Simulation summary

CdSr2BaTe4 (Cmmm) | BLYP | lowest optical phonon at the zone centre (negative if imaginary) -25.14 cm⁻¹
RbFeF6 (R-3m), on the lattice of RbRuF6 | PBEsol | magnetic moment 0.38 μB per atom